Task: estimate the DFT (r2SCAN) result for Ti3RuO8 (Immm).
Answer: ⟨V_Bader⟩(Ti) 6.8 Å³, ⟨V_Bader⟩(Ru) 10.7 Å³ and ⟨V_Bader⟩(O) 11.8 Å³

Task: estimate the hybrid DFT (HSE06) result for Li₂HfF₆ (#162).
Answer: calculated energy band gap 9.90 eV

Task: estimate the hybrid DFT (HSE06) result for BaSr2WN4 (Pmn21).
Answer: calculated energy band gap 3.10 eV

Task: estimate the DFT (r2SCAN) result for Sc₂AuZn₁₆ (#160).
Answer: D(E_F) with spin-orbit interaction 0.28 per eV per atom

Q: What does DFT (r2SCAN) give for ordered Li₂Se₀.₈S₀.₂ (#166)?
A: The sulfur electric field gradient (V_zz) is -1.40 ×10²¹ V/m², the η of the EFG at S is 0.00, the unsigned quadrupole coupling constant (QCC) of S is 2.34 MHz and the highest-frequency S NQR line is 1.17 MHz.

Q: What does hybrid DFT (HSE06) give for Rb₂LiPS₄ (#2)?
A: The calculated energy band gap is 4.07 eV.

Task: estimate the DFT (r2SCAN) result for Mn3Co (P-1).
Answer: product of resistivity and electron mean free path along the least favourable axis 52.2 ×10⁻¹⁶ Ω m²

Task: estimate the DFT (r2SCAN) result for PdZn3Al12 (P4/mmm).
Answer: Fermi-level density of states 0.34 per eV per atom

Q: What does DFT (r2SCAN) give for Ta4FeGa (P4/mcc)?
A: The elastic constant C11 is 338 GPa, the elastic constant C12 is 135 GPa, the elastic constant C13 is 124 GPa, the elastic constant C33 is 370 GPa, the elastic constant C44 is 126 GPa and the elastic constant C66 is 115 GPa.

Q: What does DFT (r2SCAN) give for Ti₄VN₅ (#12)?
A: The d_NN(Ti–N) is 2.08 Å and the d_NN(V–N) is 2.11 Å.

Task: estimate the r²SCAN+rVV10 result for K₈As₂O (#2).
Answer: enthalpy of formation -0.60 eV per atom

Q: What does DFT (r2SCAN) give for Ta2V11 (R-3m)?
A: The minimum V–V interatomic distance is 2.31 Å and the d_NN(Ta–V) is 2.82 Å.

Task: estimate the GW (G0W0 from r²SCAN) result for Na2Ti6O13 (C2/m).
Answer: calculated smallest direct gap 4.92 eV, VBM quasiparticle weight Z 0.73 and renormalisation factor Z at the conduction-band minimum 0.73
Experiment gives it a band gap of 3.5 eV (powder).

Task: estimate the r²SCAN + SOC result for Mo2FeB2 (P4/mbm).
Answer: local orbital moment on Fe for spin quantisation along the c axis 0.056 μ_B and m_orb(Fe) for M ∥ a 0.053 μ_B

Q: What does DFT (r2SCAN) give for LaYMo2Si2C (Cm)?
A: The 400–700 nm absorption cross section per volume of a sphere in water in the small-particle limit is 14 μm²/μm³ and the 700–1350 nm absorption cross section per volume of a sphere in water in the small-particle limit is 4.8 μm²/μm³.

Q: What does DFT (r2SCAN) give for Ti₂₀Ge₉Sb₃ (#6)?
A: The Fermi-level density of states is 0.68 per eV per atom.